compound  space group  case  method  remark  defect formation energy relative to the lowest-energy C site at the Ti-rich limit where a native defect becomes spontaneous [eV]  defect formation energy relative to the lowest-energy C site at the Si-rich limit where a native defect becomes spontaneous [eV]  ΔEf relative to the most stable C site (midpoint chemical potentials) [eV]
TiSi2  Fddd  interstitial C next to a vacancy of Ti, in a hole beside the vacant site, with a the shortest axis and c the longest  RPBE  not checked against measurements  3.27  0.00  1.59